methylated amorphous SiO2 (a model of SiOCH), with 2.8 Si-CH3 and 1.4 OH per nm², reaction [C2H3O2]* + MoO2Cl2 → Cl* + [C2H3O2]MoO2Cl at a full inhibitor layer of acetic acid (bound by AcOH + OH* → C2H3O2* + H2O; 0.7 per nm²), 1.45 nm² cell, gas at 10 Pa by transition-state theory on ωB97M-V//r2SCAN+rVV10 (remark: not checked against measurements; an unconfirmed saddle; one patch of a glass that a learned potential made; the slab may have a lower form; with estimated vibrations) => log₁₀ of the net reaction rate per surface site (s⁻¹) at 250 °C, side reactions ignored -8.3, log₁₀ of the net reaction rate per surface site (s⁻¹) at 400 °C, side reactions ignored -6.4, log₁₀ of the net reaction rate per surface site (s⁻¹) at 550 °C, side reactions ignored -5.2